Calculations on a neutral V atom interacting with a neutral Xe atom in vacuum (zero of energy at infinitely separated atoms, lowest electronic state obtained) with scalar-relativistic LDA (remark: not checked against measurements) yield an interaction energy at a separation of 1.3 Å of 53.15 eV, an interaction energy at a separation of 1.4 Å of 36.33 eV, an interaction energy at a separation of 1.5 Å of 24.71 eV, an interaction energy at a separation of 1.6 Å of 16.67 eV, an interaction energy at a separation of 1.8 Å of 7.259 eV and an interaction energy at a separation of 2 Å of 2.826 eV.